Computed values

When europium technetium boride (EuTcB4) (space group #65) is calculated with r²SCAN, the formation energy from the elements is -0.5 eV per atom.
When iron cobalt beryllium silicide (Fe8Co2Be5Si5) (space group #87) is calculated with r²SCAN, the formation energy from the elements is -0.2 eV per atom.
When uranium nickel boride (U2Ni21B6) (space group #225) is calculated with r²SCAN, the formation energy from the elements is -0.3 eV per atom.
We ran r2SCAN+rVV10 on BaGe3P2S4 (space group #1) and found that its formation energy from the elements is -0.6 eV per atom.